First-principles data

crystal & system & functional & remark & result \\
\hline
encounter complex for gas-phase conversion of IrCl(CO)$_{3}$ and BH$_{3}$ into IrH(CO)$_{3}$ and BH$_{2}$Cl by ligand exchange & spin multiplicity 1 & r2SCAN-D4//ωB97X-D3(BJ) & not checked against measurements & enthalpy relative to the separated reactants at 298 K -45.4 kJ/mol \\
amorphous phase of InGaZnO$_{4}$ (270 K/ps quench) & O atom (bonded to 3 In and 1 Zn; 3.57 Å from the defect) at interstitial H (charge -1; as a hydroxyl; nearest metals Zn at 2.5 Å, In at 2.7 Å, Ga at 2.9 Å, In at 3.0 Å and In at 3.0 Å) & HSE06 on r2SCAN geometries & such values missed their lab check; a learned potential made the glass; it may ionize in a larger cell; metals trap two of the electrons, and in HSE06 such forms are almost never as stable as charge +1 & C_Q (e²qQ/h) of ¹⁷O 3.36 MHz \\
monoclinic HfO$_{2}$(001) film with Ti$_{3}$AlC(001) top and bottom electrodes & model's 4 O atoms bonded to two Hf, one Al and one Ti in the monoclinic HfO2(001) in a stack & PBEsol on r2SCAN geometries & atoms' shifts narrowly missed their lab check; one small model of the interface; the stack's own moments are left out; the shift's zero is unsure by a few tenths of an eV & mean O 1s core-electron binding energy (CEBE) shift in the initial-state picture, relative to the mean CEBE 3–5.5 Å from the metal in monoclinic HfO$_{2}$(001) 0.20 eV; lower end of the range of initial-state O 1s binding-energy shifts, relative to the line averaged over the region of monoclinic HfO$_{2}$(001) lying 3 to 5.5 Å from the metal 0.13 eV; highest initial-state ΔE$_{B}$(O 1s) relative to the mean E$_{B}$ between 3 and 5.5 Å from the metal in monoclinic HfO$_{2}$(001) 0.26 eV \\
(0001)-oriented β-Si$_{3}$N$_{4}$ with 6.0 NH$_{2}$ and 6.0 NH surface species per nm² & band of the N-H stretch of NH bonded to two Si (the lower in wavenumber of 2 such; one mode per cell) at the reacting site after the step N-H* + Hf(OMe)4 → N-Hf(OMe)3* + MeOH, cell covering 1.5 square nanometres & r2SCAN+rVV10 & not checked against measurements; the product may have lower forms & IR band intensity per simulation cell (electric field along the surface normal) 12 km/mol \\
interstitial O in amorphous In-Ga-Zn oxide (In:Ga:Zn = 4:1:1) & at a site where it rests at charge 0 as a peroxide ion, with O bonded to In at 2.12 Å, In at 2.29 Å, and O bonded to Ga at 2.07 Å, In at 2.17 Å, In at 2.49 Å & DFT-HSE06 & a learned potential made the glass; not checked against measurements, and a related check on crystals missed; one site in one model; includes a lasting rearrangement of the glass & transition level (0/2-) above E$_{v}$ 1.41 eV \\
acetylacetone (enol) adsorbed on bare Ge(100), with buckled dimers (p(2×2)) & molecular adsorption, coverage 0.78 nm⁻² & HSE06-D3//r2SCAN+rVV10 & the same calculation in r2SCAN+rVV10 missed its lab check & E$_{ad}$ (negative values indicate attraction to the surface) -1.27 eV \\
gaseous tris(trimethylsilyl)antimony (Sb(SiMe3)3) & Si atom (bonded to 3 C and Sb; one of 3 alike), gas phase, single molecule & HSE06 ΔSCF on r2SCAN+rVV10 geometries & its lab check passed, but lacked some of these elements & vacuum-referenced Si 2p3/2 core-level binding energy calibrated against one experimental peak 105.38 eV; Si 2p3/2 core-level shift with respect to Si bound to 4 H atoms in gaseous SiH$_{4}$ -1.72 eV \\
gas-phase reaction Al(N(CH3)2)2(CH3O) → Al(N(CH3)2)(CH3O) + N(CH3)2 & - & PBE0-D3(BJ) & not checked against measurements & reaction enthalpy at 298 K 356.8 kJ/mol; molar reaction entropy at 298 K, 1 bar 190 J/(mol K) \\